Computed values

* (101) surface of α-cristobalite SiO2 with a single-silanol density of 4.9 nm⁻², surface O atom (bonded to Si, and to Ga of the adsorbate; 0.3 Å below the adsorbate-free surface's top heavy atom) beside the adsorbed product of the step O-Ga(NMe2)2* + H → O-Ga(NMe2)* + HNMe2 (earlier: Ga(NMe2)3 monomer binds at O-H and loses NMe2 as HNMe2), coverage 0.61 × 10¹⁴ cm⁻²: r2SCAN+rVV10 (remark: the product may have lower forms) interatomic distance between bonded O and Si atoms 1.59 Å, oxygen–gallium bond distance to the adsorbate 1.82 Å